According to r2SCAN, YCdGa [P-6m2] has a mass per unit volume of 6.74 g cm⁻³, a formation energy with respect to competing phases of 81 meV atom⁻¹, an atomisation energy per atom of 3.21 eV atom⁻¹ and a Fermi-level density of states of 0.53 per eV per atom.

According to phonons alone in PBEsol, at 300 K, BaHgSbH [P4/nmm] has a 300 K mean free path of conduction electrons of 9.0 nm.

At the r2SCAN+rVV10, from the Fermi surface level, Th3Tl5 [Cmcm] shows a mean intraband plasma frequency of 2.63 eV.

According to r2SCAN+rVV10, K2MgPb [Cmcm] has a heat of formation of -0.22 eV atom⁻¹.

At the r2SCAN level, AuAlSe2 [Cc] shows a heat of formation of -0.63 eV atom⁻¹.

At the r2SCAN level, Rh2Al9 [P2_1/c] shows a solar absorptance of a flat surface of 39 %, a Q_LSP (−ε′/ε″) at 633 nm of 0.00, a R at 633 nm of 57 %, a light transmittance τv of a layer of thickness 10 nm under daylight illumination of 14 %, a variation of reflectance R with polarisation at 633 nm of 5 points and a median-to-maximum ratio of the plasma frequencies along the three principal axes of 0.81.

According to r2SCAN+rVV10, BaPt2Bi2 [P4/nmm] has a free-carrier plasma frequency along the direction where it is highest of 4.63 eV and an intermediate-to-minimum plasma frequency ratio of 2.3.

According to r2SCAN, at 0 K, by one route, RbAlTiO4 [C2] has a spontaneous electric polarisation (Ps) of 0.0 μC cm⁻².

According to HSE06, K2SnI6 [I4/m] has a calculated Eg (direct) of 1.46 eV and a calculated Eg (with SOC) of 1.20 eV.

According to HSE06, ordered Mg0.25Cd0.75O [Pmn2_1] has a magnetization M of 0.00 μ_B/atom.

At the r2SCAN+rVV10 level, Na2HgSnTe4 [I-4] shows a heat of formation of -0.51 eV atom⁻¹.

At the r2SCAN level, W2ReAlSi5 [I4mm] shows a heat of formation of -0.37 eV atom⁻¹.

At the r2SCAN level, Mo2Ga2C [P63/mmc] shows a mass per unit volume of 7.89 g cm⁻³, a formation energy with respect to competing phases of 22 meV atom⁻¹, an atomisation energy per atom of 5.06 eV atom⁻¹ and a Fermi-level density of states of 0.35 per eV per atom.

According to r2SCAN+rVV10, CaPtSn [Pnma] has a heat of formation of -1.00 eV atom⁻¹.

According to r2SCAN+rVV10, In3AsSe2I2 [Imm2] has a separation ΔE between the top valence band and the next lower band at the hole band edge of 0.46 eV, a minimum interband spacing to the next-higher band over near-edge electron states of 1.26 eV and a minimum energy spacing between the highest and second-highest valence bands near the band edge of 0.31 eV.

According to PBEsol, KLiAl2S4 [I-4] has a calculated Eg (direct) of 3.48 eV.

According to r2SCAN, potassium yttrium carbonate [C2/c] has a cell volume per atom of 13.4 A^3/atom.

Measurements on As2Te3 (C2/m) find a formation enthalpy of -9 kcal/mol (298 K). According to r2SCAN+rVV10, alpha-As2Te3 [C2/m] has a heat of formation of -0.01 eV atom⁻¹.

According to r2SCAN+rVV10, Ca3GeBr2 [Immm] has a lowest Γ-point optical vibrational wavenumber of 64 cm^-1, an ω_max(Γ) with LO–TO splitting of 252 cm^-1 and a mean wavenumber of the polar vibrational modes of 85 cm^-1.

According to r2SCAN, cubic perovskite BaOsO3 has a magnitude of the spin polarisation P at the Fermi energy of 28 %.

At the r2SCAN+rVV10 level, LiAlGeSe4 [I-4] shows a cell volume per atom of 24.1 A^3/atom.

At the r2SCAN+rVV10 level, Ca3PCl3 perovskite shows a magnetization M of 0.00 μ_B/atom.

According to r2SCAN, Sr3CaPd [Pm-3m] has an average C_abs/V of a small sphere in water (λ = 700–1350 nm) of 5.8 μm² per μm³ and an average C_abs/V of a small sphere in water (λ = 400–700 nm) of 61.2 μm² per μm³.

According to r2SCAN+rVV10, Ca2Tl6N [P-3m1] has a spin polarization of the current (negative for minority spin) of 0.0 %, an rms Fermi velocity of 7.76 10⁵ m/s, a resistivity–mean free path product of 24.6 10⁻¹⁶ Ω m², a (ρλ)_min (best transport axis) of 16.5 10⁻¹⁶ Ω m² and a free-carrier plasma frequency along the direction where it is highest of 5.15 eV.